| crystal | space group | functional | formation enthalpy [eV atom⁻¹] |
|---|---|---|---|
| Al2LuYO6 | R-3, rhombohedral | SevenNet-l3i5 (machine-learned potential) | -3.2 |
| TlNbO3 | R3m | HSE06 | -2.1 |